Simulation summary

## Mg2Bi3Br4 (P3), ion: Br, by: vacancy, directions: 1
a learned potential (on structures that it relaxed and DFT didn't) results
migration barrier for Br by vacancies along the easiest path, by a learned potential: 0.87 eV